First-principles data

trigonal C4HfSiTi2 (No. 156) | GGA-PBEsol | hole mass (harmonic mean over directions): 1.141 m_e
triclinic C22H32Se4 (No. 2), on the lattice of C22H32S4 | r²SCAN+D3(BJ)-ATM | hole mass (harmonic mean over directions): 1.404 m_e
PbZn3Se4 (R3m) | r²SCAN | hole mass (harmonic mean over directions): 0.516 m_e
ScPO4 (P6222), on the lattice of AlPO4 | r²SCAN | hole mass (harmonic mean over directions): 2.849 m_e
monoclinic BiLaO3 (No. 12) | N12 (remark: doubtful) | hole mass (harmonic mean over directions): 3.310 m_e
orthorhombic ordered K2LiAl0.5Ga0.5P2 (No. 23), +1.5% biaxial strain in the (001) plane | LDA | hole mass (harmonic mean over directions): 1.529 m_e
hexagonal CuNaS (No. 194) | r²SCAN | hole mass (harmonic mean over directions): 0.300 m_e
monoclinic C5FeO5 (No. 15), at 1 GPa | r²SCAN+D3(BJ) (remark: doubtful) | hole mass (harmonic mean over directions): 5.750 m_e
trigonal LiNaO2Zn (No. 156), -3.6% uniaxial strain along [0001], other dimensions held | TASK | hole mass (harmonic mean over directions): 1.558 m_e
rhombohedral CuS2Sc (No. 166) | revTPSS | hole mass (harmonic mean over directions): 0.499 m_e
GeC (R3m) | GFN1-xTB (tight binding) | hole mass (harmonic mean over directions): 0.496 m_e
Na2LaSbTe3S (Pm) | GGA-PBEsol | hole mass (harmonic mean over directions): 0.460 m_e
orthorhombic magnesium sesquicarbide (Mg2C3) (No. 58), at 3 GPa | mTASK (remark: doubtful) | hole mass (harmonic mean over directions): 1.238 m_e
orthorhombic chromium sulfide chloride (CrSCl) (No. 59), +1% biaxial strain in the (001) plane | r²SCAN+rVV10 | hole mass (harmonic mean over directions): 0.859 m_e | largest spin moment on one atom: 3.050 μB | energy relative to the unstrained cell: 1.833 meV/atom | mean in-plane stress, positive in tension: 1.566 GPa
monoclinic AsHg3I3 (No. 6) | TASK | hole mass (harmonic mean over directions): 0.143 m_e
monoclinic C10H8I2N2Pt (No. 15), at 1 GPa | HSE06+D3 (remark: doubtful) | hole mass (harmonic mean over directions): 2.611 m_e